First-principles data

## 3C-SiC (F-43m), Ta on C's site, charge +1, Ta relaxed off the site, no free-carrier scattering
PBEsol (partly with r2SCAN force constants) + T-matrix and Boltzmann transport results
remark: the same calculation in r2SCAN missed its lab check on dopants that give free carriers; the defect's scattering is probably a little low; may not be converged in the phonon mesh; from a small supercell, whose images affect the defect strongly
defect density required to reduce the lattice thermal conductivity by 10% at room temperature: 1.2e+18 per cm³
defect density required to reduce the lattice thermal conductivity by 50% at room temperature: 2.1e+19 per cm³